CsBa2PBr2 (P-6m2) | PBEsol+D3(BJ) | electron effective mass: 0.38 m_0
Ba3ZrSn2O9 (P4/mmm) | WC | electron effective mass: 0.24 m_0
Cu2GaAlO4 (P-3m1) | DFT-PBEsol | electron effective mass: 0.54 m_0
AlN, -4.5% uniaxial strain along [11-20] | DFT-r2SCAN | electron effective mass: 0.31 m_0
K2PdC2 (P-3m1) | DFT-r2SCAN | electron effective mass: 0.39 m_0
Mg2ZnO3 (Immm) | DFT-PBE | electron effective mass: 0.30 m_0
SnWO5 (Pmn2_1) | DFT-PBE | electron effective mass: 0.74 m_0
GeSn5N8 (F-43m), -1.5% uniaxial strain along [001] | DFT-PBEsol | electron effective mass: 0.11 m_0